Computed values

Q: What does r²SCAN+rVV10 give for SrZn2As2(10-11) covered by NdS(100) (remark: this method failed a lab check: work of separation)?
A: The interface separation energy is 1.01 J/m2.

Task: estimate the r²SCAN+rVV10 result for WN(0001) covered by PrPt2(111).
Answer: interface separation energy 4.50 J/m2, shortest distance across the interface 2.08 Å and contact potential difference -3.59 eV

Q: What does r²SCAN+rVV10 give for P42/mnm MoO2(100) on R-3c TeO3(01-12)?
A: The shortest distance across the interface is 1.68 Å and the potential step due to the interface dipole is -2.71 eV.

Task: estimate the r²SCAN+rVV10 with HSE06 band edges result for hexagonal CdSe(10-10) with a PdTe(10-11) overlayer (remark: this method failed a lab check: a barrier's change between two metals on one substrate).
Answer: Schottky barrier height for electrons 0.42 eV and Schottky barrier height for holes 1.03 eV

Task: estimate the HSE06 with r²SCAN's spin-orbit shift result for HfNBr on GaS.
Answer: calculated bandgap of GaS 3.297 eV and calculated bandgap of HfNBr 2.972 eV

Q: What does r²SCAN+rVV10 give for YB2(10-11) covered by TiSi(210)?
A: The interface separation energy is 2.25 J/m2, the shortest distance across the interface is 2.06 Å and the contact potential difference is 1.18 eV.

Task: estimate the r²SCAN+rVV10 result for VRh3(100) covered by TiB(001).
Answer: interface separation energy 5.13 J/m2, shortest distance across the interface 2.07 Å and contact potential difference -1.44 eV

Task: estimate the DFT-r2SCAN result for a Ti2AlC contact to ZnTe(001).
Answer: interfacial energy -0.02 J/m2